Task: estimate the HSE06 result for Cu2CdSnSe2S2 (Fmm2).
Answer: high-frequency relative permittivity 7.89, refraction index 2.81, n_max − n_min 0.160, reflectance in the transparent region below the gap 0.226 and electronic polarizability volume 30.4 Å³ per formula unit

Task: estimate the HSE06 result for Aurivillius-phase Bi2W2O9 (Pbcn, #60).
Answer: high-frequency relative permittivity 5.23, refraction index 2.29, n_max − n_min 0.103, reflectance in the transparent region below the gap 0.153 and electronic polarizability volume 24.7 Å³ per formula unit

Task: estimate the HSE06 result for SrEr2O4 (Pnma, #62).
Answer: high-frequency relative permittivity 3.68, refraction index 1.92, n_max − n_min 0.044, reflectance in the transparent region below the gap 0.099 and electronic polarizability volume 11.2 Å³ per formula unit

Q: What does HSE06 give for Ag2AlCr2S6 (C2/m, #12)?
A: The high-frequency relative permittivity is 7.93, the refraction index is 2.82, the n_max − n_min is 0.556, the reflectance in the transparent region below the gap is 0.226 and the electronic polarizability volume is 37.3 Å³ per formula unit.

Task: estimate the r2SCAN result for BaAg2Hg2O4 (P4/nbm, #125).
Answer: high-frequency relative permittivity 5.48, ε_ion 4.45, refraction index 2.34, n_max − n_min 0.166, reflectance in the transparent region below the gap 0.161 and electronic polarizability volume 23.6 Å³ per formula unit

Q: What does HSE06 give for Ba2LaRuO6 (R-3, #148)?
A: The high-frequency relative permittivity is 4.99, the refraction index is 2.23, the n_max − n_min is 0.007, the reflectance in the transparent region below the gap is 0.146 and the electronic polarizability volume is 21.4 Å³ per formula unit.

Task: estimate the HSE06 result for Zr(O2)(SO4) (Pnma, #62).
Answer: high-frequency relative permittivity 2.81, refraction index 1.68, n_max − n_min 0.074, reflectance in the transparent region below the gap 0.064 and electronic polarizability volume 9.97 Å³ per formula unit

Task: estimate the HSE06 result for Y2CuB4O10 (P21/c, #14).
Answer: high-frequency relative permittivity 3.46, refraction index 1.86, n_max − n_min 0.051, reflectance in the transparent region below the gap 0.090 and electronic polarizability volume 16.6 Å³ per formula unit